DFT results

compound & space group & method & calculated band-gap energy [eV] \\
\hline
ZnIn2Te2Se2 & C2 & HSE06 hybrid DFT & 1.49 \\